Formula  Symmetry  Method  Net magnetic moment [μB per atom]
zinc dicyanide  P-43m  r2SCAN  0.00
RbAu3Te2  P-3m1  r2SCAN+rVV10  0.00
Li2MgS2  P-3m1  r2SCAN  0.00
InGe2Br4F3  P-6m2  rev-vdW-DF2  0.00
(NO2)NO2Cl2F4  P1  PBE+D3  0.00
CuInGeSe4  I-4  r2SCAN+rVV10  0.00
LiCaLaSe3  Imm2  r2SCAN+rVV10  0.00
phosphoryl nitride  Pnma  PBEsol  0.00